Calculated properties

clean Cu(111) surface, surface Cu atom (bonded to 9 Cu, and to F of the adsorbate; level with the adsorbate-free surface's top heavy atom; one of 6 alike) beside reacted SF6 (split into F3S (with no bond to the surface) and 3 × F (on Cu)), adsorption density 1.14 nm⁻²
functional: r2SCAN on r2SCAN+rVV10 geometries
remark: other products may be lower
ground-state partial charge on Cu from Bader analysis: 0.17 e
q_Bader(Cu) with the core hole (hole charge included): 0.66 e